Calculations on Al₇Ti₃ (space group C2/m) with PBEsol yield a calculated bandgap energy of 0.00 eV.

With r2SCAN, we obtain for the (02-21) face of Ta₂LaO₆ (space group R32) a surface energy γ of 1.20 J m⁻².

Calculations on Zr₄SrN₅ (space group R-3m) with PBEsol yield a bulk modulus K of 219 GPa.

With r2SCAN, we obtain for Hf₅Y₂O₁₃ (space group P1) a shear modulus G of 91 GPa and a modulus of elasticity of 238 GPa.

Calculations on H in an interstitial position in cassiterite (SnO₂) with the study of a defect in DD-RSH-CAM (with r2SCAN+rVV10's lattice and size correction) yield a DD-RSH-CAM formation energy of H_i⁺ at the VBM referenced to H₂ gas of -3.10 eV.

With the study of a defect (r2SCAN, against HSE06's band edges, with one trapped carrier's self-interaction removed), we obtain for As at the Se position in Al₂Zn₂Se₅ (space group P2₁) a ΔHf of the defect at EF = E_VBM + Eg/2 in its most favorable growth limit of -0.08 eV.

With r2SCAN+U, we obtain for ReCuO₄ (space group Fd-3m) a magnetic moment of 0.00 μB per atom.

With r2SCAN+rVV10, we obtain for the (100) face of ScBa₃Sb₃ (space group Cmce) a surface energy γ of 0.44 J m⁻².